Computed values

[PBEsol] (101)-oriented Rh5Zn4Si surface in P4/mmm, no. 123, film thickness 5.8 Å: work function = 4.45 eV
[SCAN] (100)-oriented NbAs2 surface in C2/m, no. 12, film thickness 12.2 Å: work function = 4.83 eV
[PBEsol] BaAu4As2 in C2/m, (100) surface, 8.0 Å film: work function = 4.42 eV
[vdW-DF2] IrB, thin (11-20)-oriented layer, ca. 14 Å thick, outermost iridium exchanged for rhodium: work function = 5.44 eV
[HSE06] LaAu2, (110) film, about 8 Å thick: work function = 3.32 eV
[r2SCAN+rVV10] (100)-oriented CoPdNi surface in C2/m, no. 12, film thickness 5.3 Å: work function = 4.70 eV
[r2SCAN+D3(BJ)] MoVS3Se in Cm, sheet, 1 layer (remark: doubtful): work function = 6.05 eV
[BLYP] TiTaZnC, (11-20) film, about 9 Å thick (on the ordered crystal's own axes), with Hf for the outermost Ti: work function = 2.98 eV
[r2SCAN+SOC] (110)-oriented RuPtZnAl surface in F-43m, no. 216, film thickness 12.7 Å: work function = 4.85 eV
[rev-vdW-DF2] BaAu5 in P6/mmm, (10-10) surface, 12.0 Å film: work function = 4.93 eV
[r2SCAN] (110)-oriented Ag4SnSb surface in P4/mmm, no. 123, film thickness 10.5 Å: work function = 4.40 eV
[LDA] YNi2Ge, (10-10) film, about 10 Å thick (on the ordered crystal's own axes): work function = 3.27 eV
[AM05] Zr2ZnAl, thin (100)-oriented layer, ~11 Å slab cut parallel to {110} of the tetragonal parent structure, with Ga occupying the outermost Al sites: work function = 3.19 eV
[r2SCAN+rVV10] (010)-oriented PtNi5Al6 surface in Cmmm, no. 65, film thickness 6.2 Å: work function = 4.84 eV
[r2SCAN] (001)-oriented PdAg2 surface in I4/mmm, no. 139, film thickness 11.8 Å: work function = 4.29 eV
[r2SCAN+D3(BJ)-ATM] Pu2TaRh9 in P-3m1, (0001) surface, 13.6 Å film: work function = 3.93 eV
[PBEsol] (110)-oriented Mn2PtPd surface in Pmmm, no. 47, film thickness 4.4 Å (remark: not the ground state): work function = 4.56 eV
[vdW-DF] SrLaAgIn in F-43m, (110) surface, 5.5 Å film: work function = 2.13 eV
[optB88-vdW] (100)-oriented SrZnGa surface in Imm2, no. 44, film thickness 9.2 Å: work function = 3.57 eV
[r2SCAN-L] Co5Se8 in F-43m, (001) surface, 9.7 Å film: work function = 5.05 eV
[r2SCAN+SOC] NaZrS2 in R-3m, (11-20) surface, 5.4 Å film (remark: doubtful): work function = 3.49 eV
[LDA] Ta4MoCr in P4/mmm, (110) surface, 11.2 Å film: work function = 4.86 eV
[HSE06] (100)-oriented Ta3Ni4 surface in I4/mmm, no. 139, film thickness 7.8 Å: work function = 4.00 eV
[r2SCAN+SOC] Hf2TaS4Se2 in C2/m, sheet, 3 layers: work function = 5.20 eV
[r2SCAN+SOC] (110)-oriented Ti4Ta4W3 surface in C2/m, no. 12, film thickness 13.4 Å: work function = 4.35 eV
[HSE06] (10-10)-oriented La2RuIr3 surface in P63/mmc, no. 194, film thickness 4.7 Å: work function = 2.46 eV
[r2SCAN] (10-10)-oriented Pd6Cu2Ge surface in P-62m, no. 189, film thickness 6.3 Å: work function = 4.79 eV
[r2SCAN+D3(BJ)-ATM+SOC] (110)-oriented Mg2HfZn3 surface in P4/mmm, no. 123, film thickness 8.9 Å: work function = 3.88 eV
[HSE06+D3(BJ)] RhNi3Se8 in P-3m1, no. 164, two-dimensional structure, 2 layers thick: work function = 5.53 eV
[PBEsol] (100)-oriented tetragonal Cr2B surface, film thickness 5.1 Å: work function = 3.91 eV [measured: Cr2B (phase not stated): work function = 2.58 eV (298 K)]
[HSE06] SrMnGe in P4/nmm, (100) surface, 9.9 Å film (remark: doubtful): work function = 2.89 eV
[r2SCAN] PdCo2Ge2 in P4/mbm, (101) surface, 8.8 Å film (remark: doubtful): work function = 4.62 eV